[PBEsol] MgZrZn intermetallic (space group P4/nmm, no. 129): elastic stiffness constant C33 = 87.78 GPa, elastic stiffness constant C44 = 55.61 GPa, isotropically averaged Drude plasma energy = 4.355 eV, in-plane Drude plasma frequency = 4.908 eV, bare c-axis plasma frequency ωp,c = 2.952 eV, direction-averaged resistivity scaling figure of merit (ρ0λ) = 14.25 10⁻¹⁶ Ω m²